{"compound": "triclinic Hg3AuSi2OF13", "space_group": "P1, triclinic", "method": "HSEsol", "computed E_gap [eV]": 2.6}
{"compound": "orthorhombic Y2Sc2ZrP3", "space_group": "Pnma, orthorhombic", "method": "r²SCAN+rVV10", "cell volume per atom [Å^3/atom]": 20}
{"compound": "tetragonal GaAlV4O8", "space_group": "I-4m2, tetragonal", "method": "r²SCAN+U", "maximum atomic magnetic moment μ_max [Bohr magnetons]": 1.82, "spontaneous magnetization [T]": 0.00, "energetic preference for ferromagnetism over the lowest-lying alternative ordering [meV per magnetic atom]": -182}
{"compound": "orthorhombic Ni2FeGaMo2O8", "space_group": "Pmma, orthorhombic", "method": "r²SCAN+U", "cell volume per atom [Å^3/atom]": 11}
{"compound": "MnTiTe2", "space_group": "P-3m1", "method": "r2SCAN", "magnetization M [Bohr magnetons per atom]": 0.0}
{"compound": "monoclinic ErRuO4", "space_group": "P2_1/c, monoclinic", "method": "HSE06", "remark": "4f levels left out", "computed E_gap [eV]": 1.9}
{"compound": "triclinic Sr3LaScN4", "space_group": "P1, triclinic", "method": "r2SCAN", "magnetization M [Bohr magnetons per atom]": 0.0}
{"compound": "tetragonal MgMnRhSn", "space_group": "I-4m2, tetragonal", "method": "r2SCAN", "maximum atomic magnetic moment μ_max [Bohr magnetons]": 3.99, "spontaneous magnetization [T]": 0.72, "absolute spin polarisation at the Fermi level [%]": 16}
{"compound": "tetragonal KNbMoO6", "space_group": "P4bm, tetragonal", "method": "PBEsol", "cell volume per atom [Å^3/atom]": 14}
{"compound": "fluorite-type yttrium(II) hydride", "experimental value": "density 4.29 g/cm³ (fcc)", "method": "r2SCAN", "density ρ [g/cm^3]": 4.29, "energy relative to competing phases [meV per atom]": -27, "cohesive energy [eV per atom]": 3.73, "D(E_F) [per eV per atom]": 0.22}
{"compound": "orthorhombic BaFe2N2", "space_group": "Ibam, orthorhombic", "system": "spin polarization neglected", "method": "r2SCAN", "E_form [eV per atom]": -0.2}
{"compound": "FeSnO(BO3)", "space_group": "Pnma", "method": "r²SCAN+U+rVV10", "computed direct band gap [eV]": 1.68}